Simulation summary

1. FeAg2F5 (Immm, #71): r2SCAN+U pressure coefficient of the band gap dE_g/dP -23.3 meV/GPa, calculated volume deformation potential of the band gap aV 1.38 eV, calculated derivative of the smallest direct gap with respect to ln V 1.17 eV, slope of ln(magnetic moment) vs. ln(volume) 0.01, K 59.2 GPa